First-principles data

Formula	Space group	Theory	V/N [A^3/atom]
trigonal ordered ZnSn₀.₅Ge₀.₅WO₆	P3̄	PET-MAD-S 1.6 (machine-learned potential)	10.6